Simulation summary

Q: What does HSE06 give for the (100) surface of Cd2HgTe3 (space group Pmn21) (9.2 Å film)?
A: The CBM depth below vacuum is 3.82 eV.

Q: What does rMS-RPBEl give for Ta7WC4 (space group Pm)?
A: The DOS within ~0.4 eV of E_F is 0.310 states/eV per atom.

Task: estimate the HSE06 result for As_S in Cs2SeS2 (space group Cmc21) (1 in 12).
Answer: lattice constant a 7.938 Å, b-axis length 11.21 Å, c 8.394 Å, mean nearest-neighbor distance d_NN of the dopant site 2.307 Å and ΔV_atom/V_atom 1.752 %

Task: estimate the SG4 result for Sc2RuAl3 (space group P63/mmc).
Answer: DOS within ~0.4 eV of E_F 0.634 states/eV per atom